First-principles data

- YAgSe2 in C2, No. 5: DFT-r2SCAN mean distance from the Se site to its 5 nearest neighbours 2.812 Å